Formula; Space group; System; Method; Remark; Formation energy [eV]
PtTiSe₄; P-3m1; neutral V_Ti center, 36-atom cell, μi = μi(pure element); PET-OMAD-S (machine-learned potential); doubtful: it includes the strain energy of another functional's geometry; 5.48